Calculated properties

When chalcopyrite MgSiN₂ (+0.5% [001] uniaxial strain) is calculated with DFT-PBE, the mean electron effective mass is 0.42 m_e.

We ran DFT-PBE on Ta₃VO₁₀ [No. 6] (remark: doubtful) and found that its mean electron effective mass is 2.63 m_e.

We ran DFT-PBEsol on InAlO3 [P63/mmc] (at 1.5 GPa) and found that its mean electron effective mass is 0.27 m_e.

When Ta₂O₅ [No. 65] (under biaxial strain of -1.5% in the (010) plane) is calculated with DFT-PBEsol (remark: doubtful), the mean electron effective mass is 0.38 m_e.

When quartz-type GaPO₄ (under biaxial strain of -1.5% in the (0001) plane) is calculated with DFT-PBE (remark: doubtful: the differences between the cells may be largely numerical noise or rounding), the mean electron effective mass is 0.52 m_e.

When Sr₂ZrSnO₆ [No. 87] (under biaxial strain of +2.25% in the (001) plane) is calculated with rSCAN, the mean electron effective mass is 0.51 m_e.

When Pb3Nb2SnO9 [Cm] is calculated with DFT (r2SCAN), the mean electron effective mass is 0.96 m_e.

When Zn₃SeTe₂ [No. 156] is calculated with DFT-PBEsol, the mean electron effective mass is 0.09 m_e.

We ran DFT-PBE on InAu₇O₄ [No. 12] and found that its mean electron effective mass is 0.74 m_e.

When MgZn4O5 [Cm] (-1.2% biaxial strain in the (100) plane) is calculated with DFT-PBE (remark: doubtful: the differences between the cells may be largely numerical noise or rounding), the mean electron effective mass is 0.19 m_e.

When Ag3Cu5O4 [Cm] is calculated with DFT-PBEsol (remark: doubtful: the k-points may have missed a band edge, or a crossing of bands), the mean electron effective mass is 1.01 m_e.

We ran DFT-PBEsol on NaTaN₂ [No. 166] (at the lattice parameters of CuTaN₂) and found that its mean electron effective mass is 0.76 m_e.

We ran rVV10+U on MgCd₂Zn₂S₅ [No. 160] and found that its mean electron effective mass is 0.16 m_e.

We ran DFT (r2SCAN) on CuScCl₄ [No. 10] (at the lattice parameters of CuInCl₄) (remark: doubtful) and found that its mean electron effective mass is 1.85 m_e.

When MgZn4S5 [R3m] is calculated with DFT-PBE, the mean electron effective mass is 0.19 m_e.

When LaLuAl₂O₆ [No. 51] (under biaxial strain of -2.4% in the (010) plane) is calculated with PBE+D3(BJ), the mean electron effective mass is 0.65 m_e.

We ran DFT-PBE on TiSiO₄ [No. 65] (under biaxial strain of -0.5% in the (001) plane) and found that its mean electron effective mass is 0.84 m_e.

When Y2Sc2InN5 [R3m] is calculated with DFT (LDA), the mean electron effective mass is 0.35 m_e.

We ran DFT-PBE on 33R-SiC (+1% [11̄00] uniaxial strain) (remark: doubtful: the k-points may have missed a band edge, or a crossing of bands) and found that its mean electron effective mass is 0.50 m_e. As measured, unstrained SiC (phase not stated) has an electron mass of 0.6 m_e.

When HfSiO₄ [No. 65] is calculated with DFT-PBE, the mean electron effective mass is 0.52 m_e.

We ran DFT-PBE on MgZnO2 [P3m1] (+3% biaxial strain in the (0001) plane, other dimensions held) and found that its mean electron effective mass is 0.24 m_e.

When CdZnSc₄O₈ [No. 216] is calculated with RPBE, the mean electron effective mass is 0.38 m_e.

We ran GFN1-xTB (tight binding) on B₂NP [No. 25] (remark: doubtful) and found that its mean electron effective mass is 0.62 m_e.

When cubic CsPbBr₃ is calculated with DFT-PBE, the mean electron effective mass is 0.23 m_e.